Task: estimate the DFT (PBEsol) result for a nanosheet of Ge₂MoSiO₆ (remark: doubtful: the cell and its end members may not have kept one structure).
Answer: energy of mixing from GeMoO3 and GeSiO3 as such sheets 151.6 meV/atom